exchange reaction ScHCl₂(g) + SiH₄(g) → ScH₂Cl(g) + SiH₃Cl(g) | PW6B95-D3(BJ)//ωB97X-D3(BJ) (remark: not checked against measurements) | H(products) − H(reactants) at 298 K 143.2 kJ mol⁻¹
hydrogen-terminated silicon (100)-(2×1) with one hydrogen atom at each end of every dimer, band of the antisymmetric C-H stretch of CH2 bonded to C and N (3 modes per cell) at the reacting site after the step Si-H* + Hf(NEt2)4 → Si-Hf(NEt2)3* + HNEt2, lateral cell size 1.2 nm² | DFT (PBEsol) (remark: not checked against measurements; the product may have lower forms; rough, from few k-points) | in-plane infrared intensity Ix + Iy per cell 100 km/mol
o-HfO₂ (space group Pca2₁), F–Ti complex (F(O)–Ti(Hf)), charge -1, spin 1, on the O site with 3 Hf at a mean 2.10 Å, about C1 symmetry, nucleus: Hf with 7 O at 2.06 to 2.23 Å, 3.32 Å from the atom with the most spin | r²SCAN on HSE06 geometries (remark: the electron may be partly the host's own) | local spin population from Voronoi analysis 0.017 electrons
β-Si₃N₄(0001) with NH₂ at 6.0 × 10¹⁴ cm⁻² and NH at 6.0 × 10¹⁴ cm⁻², reaction N-H* + SiH3(NsBu2) → N-SiH3* + HNsBu2 (first ligand exchange; NsBu2 = di-sec-butylamido), periodic cell with a 1.50 nm² cross section | r²SCAN+rVV10 | length of the newly formed Si–N bond in the product 1.71 Å
TiF₂(ads) → TiF(ads) + F(ads) on Al₃Ti(110) (Al termination, C precoverage 10.7 nm⁻²), simulation cell of 1.4 nm² in the surface plane | r²SCAN+rVV10//rev-vdW-DF2 (remark: the same calculation in rev-vdW-DF2 missed its lab check on clean surfaces' barriers; the surface itself rearranges; the layer rearranges into a lower form than its reference; an adsorbed state may be short-lived; the layer has a lower arrangement that the search missed; the saddle has no imaginary mode on a rigid slab; counts from the reactant's rearranged layer; the top may be too high, as its layer is in a higher form than the reactant's; may include a further rebuilding of the surface; the saddle is mainly another motion than the bond's breaking) | activation energy from the adsorbed reactant 0.77 eV
H scission step BHOC(CH₃)(CHC(CH₃)(O))* → BOC(CH₃)(CHC(CH₃)(O))* + H* on the (111) facet of Pt | RPBE//rev-vdW-DF2 (remark: the saddle has no imaginary mode on a rigid slab) | activation energy from the adsorbed reactant 0.09 eV
aqueous-phase hydrolysis of the Si-Ge linkage by water in the SiF₃-Ge(GeH₃)₃ cluster representing SiGe, associative reaction in pure water with 3 more waters included explicitly | ωB97M-V/C-PCM//B3LYP-D4 (remark: this method missed its lab check; the change with temperature is unreliable; ωB97M-V's barriers for Ge and SiGe are far above those from measured etch rates) | log10 of the Eyring rate constant per bond (s⁻¹) in pure water at 80 °C -1.6 | log10 of the Eyring rate constant per bond (s⁻¹) in pure water at 160 °C -0.6
As₂Se₃ glass, reaction Se-Se + H2O → Se-OH + H-Se of one molecule with one Se-Se bond, at one 2.36 Å bond picked for a low product, with the attacked Se bonded to 1 Se and 1 As, and the leaving Se to 1 Se and 1 As at an angle of 108° to the bond, with the molecule beside it, before it reacts | r²SCAN+rVV10 (remark: a learned potential made the glass) | attacked selenium to leaving selenium distance 2.36 Å | distance between the attacked Se and the O of the molecule 4.18 Å | separation of the migrating hydrogen from the molecule-derived oxygen 0.97 Å | internuclear distance r from the migrating H to the leaving-group Se 5.54 Å
single Ir_Ti substitution 4.2 Å below the (100) surface of TiN | r²SCAN+rVV10 on rescaled rev-vdW-DF2 geometries (remark: the same calculation in rev-vdW-DF2 missed its lab check on pure metals) | Ir_Ti defect formation energy with chemical potentials from solid Ir and solid Ti 7.07 eV
In-Ga-Zn oxide (amorphous, 1:4:1 metal atomic ratio), Ga atom (neighbours O at 1.84, 1.86 and 1.87 Å; nearest metal Zn at 2.92 Å; 1.92 Å from the defect) with the most spin in its sphere at an O vacancy holding one H (charge 0; as H on metal; the missing O was bonded to 1 In and 2 Ga; nearest metals Ga at 1.7 Å, Ga at 1.9 Å, In at 2.4 Å, Ga at 3.4 Å and Zn at 3.5 Å) | r2SCAN meta-GGA (remark: not checked against measurements; a learned potential made the glass; it may ionize in a larger cell; this method's Ga and In couplings were 30 to 70% too small in two measured radicals; the isotropic part lacks core polarization; this form is never the stable one in HSE06) | ⁶⁹Ga isotropic HFC constant 2972 MHz | smallest-magnitude principal value of the ⁶⁹Ga hyperfine tensor 2898 MHz | intermediate-magnitude ⁶⁹Ga A-tensor principal component 2899 MHz | largest-magnitude principal component of the gallium-69 hyperfine interaction 3119 MHz
(101)-oriented alpha-cristobalite SiO₂ with 4.9 Q3 Si-OH surface sites per nm², loss peak (mostly the antisymmetric C-H stretch of CH3 bonded to O) in the infrared difference spectrum (after less before, reacting groups only, field normal to the surface, 20 cm-1 line width) of the step O-Hf(OMe)3* → O-HfH(OMe)2* + H2C=O (earlier: Hf(OMe)4 monomer binds at O-H and loses OMe as MeOH), lateral cell size 1.6 nm² | r²SCAN+rVV10 (remark: not checked against measurements; the product may have lower forms) | infrared (IR) absorption intensity lost per simulation cell, as for one line of the same height 17 km/mol
reaction Al(CH3CH(CH2)CH3)2(acac)* → Al(CH3CH(CH2)CH3)(acac)* + CH3CH(CH2)CH3* on Al/Cu-terminated η2-CuAl(001) (axes b < c < a), acac: acetylacetonate | RPBE//rev-vdW-DF2 | activation energy from the adsorbed reactant 0.55 eV | ETS − E(gas-phase reactant) 0.39 eV
amorphous Ga-Zn oxide (Ga:Zn = 5:1), Ga atom (bonded to 4 O; 3.31 Å from the defect) at interstitial H (charge -1; as H on metal; nearest metals Ga at 1.5 Å, Zn at 2.0 Å, Ga at 3.0 Å, Ga at 3.3 Å and Ga at 3.3 Å) | r2SCAN meta-GGA (remark: such values missed their lab check; a learned potential made the glass; usually not the lowest form at this charge; includes a lasting rearrangement of the glass) | nuclear quadrupole coupling constant C_Q of ⁷¹Ga -16.7 MHz | EFG tensor asymmetry 0.76
monoclinic ZrO₂ (space group P2₁/c), C–F complex (C(O)–F(O)), charge 0, spin 1/2, on the O site with 4 Zr at a mean 2.21 Å and the O site with 3 Zr at a mean 2.09 Å, about C1 symmetry, nucleus: Zr with 5 O at 2.03 to 2.30 Å, 1 C at 2.20 Å and 1 F at 2.35 Å, 2.2 Å from the atom with the most spin | r²SCAN on HSE06 geometries (remark: this charge is never the stable one; the sign means little, as η is near 1) | CQ(⁹¹Zr) -40.4 MHz
adsorbate-free (0001) surface of the α polymorph of Al₂O₃, band of the symmetric Si-C stretch of CH3 bonded to Si (mixed with the Al-O stretch of O bonded to three Al and Si; one mode per cell) at the reacting site after the step SiMe3(NMe2) → SiMe3* + NMe2*, lateral cell size 1.4 nm² | r²SCAN+rVV10 (remark: such values missed their lab check in r2SCAN+rVV10; other bonds also changed, which the equation doesn't show; the product may have lower forms) | band position (harmonic approximation) 659 cm-1
second transition state in the aqueous cleavage of the Si-O bond of SiF3-OHf(OH)3 (a cluster model of a silicate of Hf) by HF with H3O⁺, 3 further explicit waters, etchant at 1 mol/L, its parts already together, associative path; at this point: 2 H transfers | ωB97M-V/SMD//B3LYP-D4 | Si-O Wiberg bond order (bond to the leaving group) 0.70 | q_IAO(central Si) 2.04 e | IAO partial charge of the leaving oxygen atom -0.94 e